First-principles data

the gas-phase reaction CoCl2 → CoCl + Cl was studied in PBE0-D3(BJ), where its length of the Co-Cl bond to the dissociating ligand before dissociation equals 2.078 Å, its Σ(Wiberg-Mayer bond orders) to the leaving ligand equals 0.70, its reciprocal of the compliance constant of the bond that breaks equals 259 N/m, its q$_{Bader}$(leaving ligand) in the reactant equals -0.56 e and its electronic dissociation energy to unrelaxed fragments equals 427 kJ/mol.